Calculated properties

CsAcS2 (space group No. 166), point defect P_S, 1 in 14; r2SCAN+D3(BJ); substitution energy: 3.60 eV
InGa2AlAs4 (space group No. 25), point defect Si_Ga (site 1 of 2), 1 in 8; r2SCAN+rVV10 (remark: doubtful); substitution energy: 1.64 eV
KH2CoPO5 (space group No. 31), point defect As_P, 1 in 4; r2SCAN+rVV10; substitution energy: 4.04 eV
In3Au3PdSn2 (space group No. 156), point defect Sb_Sn (10-fold site), 1 in 8; r2SCAN+SOC (remark: doubtful: it includes the strain energy of another functional's geometry); substitution energy: 0.31 eV
BaPdTe (space group No. 194), point defect Sr_Ba, 1 in 8; PET-OMat-S (machine-learned potential); substitution energy: 0.18 eV
Sr2AgCu3P4 (space group No. 21), point defect Au_Cu (5-fold site), 1 in 9; r2SCAN+rVV10; substitution energy: 0.39 eV
HfNiGa (space group No. 189), point defect Zn_Ga, 1 in 9; optB88-vdW (remark: doubtful: it includes the strain energy of another functional's geometry); substitution energy: 0.49 eV
BaCu2SnS4 (space group No. 152), point defect Se_S (site 1 of 2), 1 in 12; DFT-r2SCAN; substitution energy: 0.26 eV
reidite (ZrSiO4) (space group No. 88), point defect Au_Zr, 1 in 8; MACE-MPA-0 (machine-learned potential); substitution energy: 13.03 eV
ScZr2Rh4Zn (space group No. 166), point defect Au_Zn, 1 in 4; PET-MAD-S 1.6 (machine-learned potential); substitution energy: 0.28 eV
CaF2-type PtAl2, point defect Pd_Al, 1 in 16; MACE-MPA-0 (machine-learned potential); substitution energy: 1.20 eV
Sr3Cu2O7 (space group No. 139), point defect Ca_Sr (9-fold site), 1 in 12; DFT-r2SCAN; substitution energy: 0.03 eV
ErPdCu4 (space group No. 216), point defect Li_Pd, 1 in 4; DFT-PBEsol (remark: doubtful: the cells may be in different spin or electronic states, so their differences needn't come from the stated change); substitution energy: 0.24 eV
Ba2ZrFeO6 (space group No. 225), point defect La_Ba, 1 in 6; DFT-PBEsol; substitution energy: -1.78 eV
1T-TaS2 (space group P-3m1), Pb substituting for Ta, 1 in 18; vdW-DF3-opt2 (remark: doubtful: it includes the strain energy of another functional's geometry); substitution energy: 3.89 eV
ScZr5Zn4 (space group P4/mmm), Ga substituting for Zn (site 1 of 2), 1 in 16; DFT-r2SCAN; substitution energy: -0.56 eV
NbIr3 (space group No. 221), point defect Li_Nb, 1 in 8; r2SCAN+SOC (remark: doubtful: it includes the strain energy of another functional's geometry); substitution energy: 2.30 eV
HfCu4Zn4 (space group No. 139), point defect Ga_Zn, 1 in 12; DFT (LDA) (remark: doubtful: it includes the strain energy of another functional's geometry); substitution energy: -0.13 eV
Sr3CaAl8 (space group P3m1), La substituting for Sr (next to 12 Al and 4 Sr), 1 in 9; r2SCAN+rVV10 (remark: doubtful: it includes the strain energy of another functional's geometry); substitution energy: -0.74 eV
HfNi2B2 (space group No. 139), point defect Zr_Hf, 1 in 5; r2SCAN+SOC; substitution energy: 0.05 eV
Nb4WC2N3 (space group No. 156), point defect F_C (site 1 of 2), 1 in 8; r2SCAN+rVV10; substitution energy: -2.41 eV
YP5 (space group No. 11), point defect Sr_Y, 1 in 6; DFT-r2SCAN; substitution energy: 1.33 eV
YFeC (space group No. 131), point defect La_Y, 1 in 8; DFT-r2SCAN; substitution energy: 0.77 eV
Rh6BSn4 (space group No. 194), point defect P_B, 1 in 4; DFT-PBEsol; substitution energy: 0.34 eV